## bare Cu(111), reaction Ru(tmm)(CO)3 → Ru(tmm)(CO)2* + CO* (Ru(tmm)(CO)3 = tricarbonyl(trimethylenemethane)ruthenium) at a full inhibitor layer of butylphosphonic acid (bound by BuPO3H2 → PC4H10O3* + ½ H2; 5.4 per nm²), 1.48 nm² cell, gas at 10 Pa
transition-state theory on rev-vdW-DF2//r²SCAN+rVV10 results
remark: not checked against measurements; a higher saddle may lie on the way; a product has no bond to the surface, and might desorb; a surface atom is drawn up, over an unknown barrier; an unconfirmed saddle; the inhibitors move aside, over an unknown barrier; the product can fall back, so it assumes a further step that takes 1 s; with estimated vibrations
log10 of the net rate per site in s⁻¹ at 150 °C, ignoring competing reactions: -40.6
log10 of the net rate per site in s⁻¹ at 250 °C, ignoring competing reactions: -35.3
log10 of the net rate per site in s⁻¹ at 350 °C, ignoring competing reactions: -31.8

## bare C54-TiSi2(001), reaction Ru(tmm)(CO)3 → Ru(tmm)(CO)2* + CO* (Ru(tmm)(CO)3 = tricarbonyl(trimethylenemethane)ruthenium) at a full inhibitor layer of 3-hexyne (bound by hexyne → C6H9* + H*; 2.6 per nm²), 1.57 nm² cell, gas at 10 Pa
transition-state theory on r²SCAN+rVV10 results
remark: not checked against measurements; an unconfirmed saddle; the product can fall back, so it assumes a further step that takes 1 s; the slab has a lower form; with estimated vibrations
log10 of the net rate per site in s⁻¹ at 150 °C, ignoring competing reactions: -17.8
log10 of the net rate per site in s⁻¹ at 250 °C, ignoring competing reactions: -17.3
log10 of the net rate per site in s⁻¹ at 350 °C, ignoring competing reactions: -17.0

## pristine W(110), reaction Ru(tmm)(CO)3 → C7H5O3Ru* + H* (by C-H scission; Ru(tmm)(CO)3 = tricarbonyl(trimethylenemethane)ruthenium) at a full inhibitor layer of acetylacetone (enol) (bound by Hacac → C5H7O2* + ½ H2; 2.7 per nm²), less one molecule per cell,, 1.48 nm² cell, gas at 10 Pa
transition-state theory on r²SCAN+rVV10 results
remark: not checked against measurements; assumes that the H is carried off; with estimated vibrations
log10 of the net rate per site in s⁻¹ at 150 °C, ignoring competing reactions: 4.2
log10 of the net rate per site in s⁻¹ at 250 °C, ignoring competing reactions: 4.2
log10 of the net rate per site in s⁻¹ at 350 °C, ignoring competing reactions: 4.1

## a-Al₂O₃ with an OH site density of 7.2 sites/nm², reaction [C2H5O]* + HfCl4 → Cl* + [C2H5O]HfCl3 at a full inhibitor layer of ethanol (bound by EtOH + OH* → C2H5O* + H2O; 5.4 per nm²), less one molecule per cell,, 1.11 nm² cell, gas at 10 Pa
transition-state theory on r²SCAN+rVV10 results
remark: not checked against measurements; from a constrained structure, not a true saddle; one patch of a glass that a learned potential made; the products lie above the transition state; the slab has a lower form; with estimated vibrations
log10 of the net rate per site in s⁻¹ at 150 °C, ignoring competing reactions: -0.5
log10 of the net rate per site in s⁻¹ at 250 °C, ignoring competing reactions: 2.4
log10 of the net rate per site in s⁻¹ at 350 °C, ignoring competing reactions: 2.5

## amorphous HfO2 with 6.7 OH per nm², reaction O-H* + HfCp2Cl2 → O-Hf(C5H5)Cl2* + CpH (HfCp2Cl2 = dichlorobis(cyclopentadienyl)hafnium) at a full inhibitor layer of aniline (bound by aniline + OH* → C6H6N* + H2O; 4.2 per nm²), 1.19 nm² cell, gas at 10 Pa
transition-state theory on rev-vdW-DF2//r²SCAN+rVV10 results
remark: not checked against measurements; from a constrained structure, not a true saddle; one patch of a glass that a learned potential made; the final products' energy is unknown; with estimated vibrations
log10 of the net rate per site in s⁻¹ at 150 °C, ignoring competing reactions: -63.8
log10 of the net rate per site in s⁻¹ at 250 °C, ignoring competing reactions: -52.1
log10 of the net rate per site in s⁻¹ at 350 °C, ignoring competing reactions: -44.0

## bare Ru(0001), reaction [C6H15O3Si]* + Ru(EtCp)2 → EtCp* + [C6H15O3Si]Ru(EtCp)* (Ru(EtCp)2 = bis(ethylcyclopentadienyl)ruthenium) at a full inhibitor layer of trimethoxy(propyl)silane (bound by Si(nPr)(OMe)3 → SiC6H15O3* + ½ H2; 1.9 per nm²), 1.57 nm² cell, gas at 10 Pa
transition-state theory on rev-vdW-DF2//r²SCAN+rVV10 results
remark: not checked against measurements; a higher saddle may lie on the way; the product can fall back, so it assumes a further step that takes 1 s; with estimated vibrations
log10 of the net rate per site in s⁻¹ at 150 °C, ignoring competing reactions: -38.7
log10 of the net rate per site in s⁻¹ at 250 °C, ignoring competing reactions: -34.1
log10 of the net rate per site in s⁻¹ at 350 °C, ignoring competing reactions: -31.0

## non-crystalline Si₃N₄ with 4.3 surface NH₂ and 4.3 surface NH per square nanometer, reaction N-H* + MoO2Cl2 → N-MoO2Cl* + HCl at a full inhibitor layer of 1,2,4-triazole (bound by triazole + NH2* → C2H2N3* + NH3; 3.4 per nm²), 1.16 nm² cell, gas at 10 Pa
transition-state theory on HSE06-D3(BJ)//r²SCAN+rVV10 results
remark: not checked against measurements; its edge-sharing tetrahedra may be unusually reactive; one patch of a glass that a learned potential made; other bonds change too; the slab has a lower form; with estimated vibrations
log10 of the net rate per site in s⁻¹ at 250 °C, ignoring competing reactions: -4.3
log10 of the net rate per site in s⁻¹ at 400 °C, ignoring competing reactions: -3.5
log10 of the net rate per site in s⁻¹ at 550 °C, ignoring competing reactions: -2.9

## hydroxylated m-ZrO₂(-111) with 4.5 bridging OH/nm², reaction O-H* + Ru(tmm)(CO)3 → O-Ru(CO)3(tmm·H)* (Ru(tmm)(CO)3 = tricarbonyl(trimethylenemethane)ruthenium) at a full inhibitor layer of bis(dimethylamino)dimethylsilane (bound by SiMe2(NMe2)2 + H* → SiC4H12N* + C2H7N; 2.3 per nm²), less one molecule per cell,, 1.33 nm² cell, gas at 10 Pa
transition-state theory on rev-vdW-DF2//r²SCAN+rVV10 results
remark: not checked against measurements; the product can fall back, so it assumes a further step that takes 1 s; with estimated vibrations
log10 of the net rate per site in s⁻¹ at 150 °C, ignoring competing reactions: -12.5
log10 of the net rate per site in s⁻¹ at 250 °C, ignoring competing reactions: -12.7
log10 of the net rate per site in s⁻¹ at 350 °C, ignoring competing reactions: -12.8

## native copper oxide modeled as Cu₂O(100) with 5.6 bridging OH nm⁻², reaction O-H* + Hf(NMe2)4 → O-Hf(NMe2)3* + HNMe2 (Hf(NMe2)4 = tetrakis(dimethylamido)hafnium) at a full inhibitor layer of bis(dimethylamino)dimethylsilane (bound by SiMe2(NMe2)2 + H* → SiC4H12N* + C2H7N; 1.4 per nm²), 1.43 nm² cell, gas at 10 Pa
transition-state theory on r²SCAN+rVV10 results
remark: not checked against measurements; an unconfirmed saddle; with estimated vibrations
log10 of the net rate per site in s⁻¹ at 150 °C, ignoring competing reactions: 0.7
log10 of the net rate per site in s⁻¹ at 250 °C, ignoring competing reactions: -0.4
log10 of the net rate per site in s⁻¹ at 350 °C, ignoring competing reactions: -1.2

## a-SiO₂ with an OH site density of 4.1 sites/nm², reaction CH3O3S* + H* → MeSO3H at a full inhibitor layer of methanesulfonic acid (bound by MeSO3H + OH* → CH3SO3* + H2O; 3.4 per nm²), 1.45 nm² cell
transition-state theory on r²SCAN+rVV10 results
remark: this method missed its lab check on layers' densities and losses; one patch of a glass that a learned potential made; the adsorbed product is no minimum; the loss may only thin the layer; the products lie above the transition state; the slab has a lower form
log10 of the net rate per site in s⁻¹ at 150 °C, ignoring competing reactions: -6.5
log10 of the net rate per site in s⁻¹ at 250 °C, ignoring competing reactions: -1.8
log10 of the net rate per site in s⁻¹ at 350 °C, ignoring competing reactions: 1.3
log10 of the net rate per site in s⁻¹ at 450 °C, ignoring competing reactions: 3.6

## bare TiN(100), reaction [C2H6N]* + Mo(C6H6)2 → [C2H6N]Mo(C6H6)* + C6H6 at a full inhibitor layer of bis(dimethylamino)dimethylsilane (bound by SiMe2(NMe2)2 → SiC4H12N* + C2H6N*; 1.1 per nm²), 1.78 nm² cell, gas at 10 Pa
transition-state theory on rev-vdW-DF2//r²SCAN+rVV10 results
remark: not checked against measurements; a structure isn't fully relaxed; from a constrained structure, not a true saddle; its electronic state is in doubt; other bonds change too; the true top may be higher; with estimated vibrations
log10 of the net rate per site in s⁻¹ at 150 °C, ignoring competing reactions: -17.8
log10 of the net rate per site in s⁻¹ at 250 °C, ignoring competing reactions: -14.3
log10 of the net rate per site in s⁻¹ at 350 °C, ignoring competing reactions: -12.0

## pristine Mo(110), reaction TaCl5 → TaCl4* + Cl* at a full inhibitor layer of aniline (bound by aniline → C6H6N* + ½ H2; 2.6 per nm²), 1.54 nm² cell, gas at 10 Pa
transition-state theory on r²SCAN+rVV10 results
remark: not checked against measurements; an unconfirmed saddle; the inhibitors move aside, over an unknown barrier; the product can fall back, so it assumes a further step that takes 1 s; with estimated vibrations
log10 of the net rate per site in s⁻¹ at 250 °C, ignoring competing reactions: -12.2
log10 of the net rate per site in s⁻¹ at 400 °C, ignoring competing reactions: -12.6
log10 of the net rate per site in s⁻¹ at 550 °C, ignoring competing reactions: -12.8

## a-Ta₂O₅ with an OH site density of 4.7 sites/nm², reaction O-H* + Ru(C6H6)(chd) → O-Ru(chd)(C6H6·H)* (Ru(C6H6)(chd) = (benzene)(1,3-cyclohexadiene)ruthenium), 1.27 nm² cell, gas at 10 Pa
transition-state theory on r²SCAN+rVV10 results
remark: this method missed its lab check on sticking probabilities; a lower path may exist; one patch of a glass that a learned potential made; the product can fall back, so it assumes a further step that takes 1 s; the slab has a lower form; with estimated vibrations
log10 of the net rate per site in s⁻¹ at 150 °C, ignoring competing reactions: -9.7
log10 of the net rate per site in s⁻¹ at 250 °C, ignoring competing reactions: -10.6
log10 of the net rate per site in s⁻¹ at 350 °C, ignoring competing reactions: -11.3
log10 of the net rate per site in s⁻¹ at 450 °C, ignoring competing reactions: -11.8

## pristine Pt(111), reaction HfCl4 → HfCl3* + Cl* at a full inhibitor layer of bis(dimethylamino)dimethylsilane (bound by SiMe2(NMe2)2 → SiC6H17N2* + ½ H2; 1.2 per nm²), less one molecule per cell,, 1.67 nm² cell, gas at 10 Pa
transition-state theory on optB88-vdW//r²SCAN+rVV10 results
remark: not checked against measurements; an unconfirmed saddle; the product can fall back, so it assumes a further step that takes 1 s; with estimated vibrations
log10 of the net rate per site in s⁻¹ at 150 °C, ignoring competing reactions: -2.4
log10 of the net rate per site in s⁻¹ at 250 °C, ignoring competing reactions: -1.8
log10 of the net rate per site in s⁻¹ at 350 °C, ignoring competing reactions: -1.3

## amorphous MoO₃ with 4.1 OH/nm² (model of the native oxide on Mo), reaction butanal → C4H7O* + H* (as an enolate), 1.46 nm² cell, gas at 10 Pa
transition-state theory on optB88-vdW//r²SCAN+rVV10 results
remark: r2SCAN+rVV10 missed its lab check on sticking probabilities; a by-product's leaving isn't counted; one patch of a glass that a learned potential made; the product can fall back, so it assumes a further step that takes 1 s; with estimated vibrations
log10 of the net rate per site in s⁻¹ at 150 °C, ignoring competing reactions: -8.1
log10 of the net rate per site in s⁻¹ at 250 °C, ignoring competing reactions: -9.3
log10 of the net rate per site in s⁻¹ at 350 °C, ignoring competing reactions: -10.2
log10 of the net rate per site in s⁻¹ at 450 °C, ignoring competing reactions: -10.8